Calculated properties

Q: What does DFT (PBEsol) give for triclinic Ge6TeSe2S3 (P1)?
A: The density ρ is 5.255 g/cm^3, the average nearest-neighbor distance is 2.563 angstrom, the lattice parameter a is 6.731 angstrom, the unit cell dimension b is 6.774 angstrom, the cell length c is 6.794 angstrom and the mean bond length at the Se site for 6-fold coordination is 2.803 angstrom.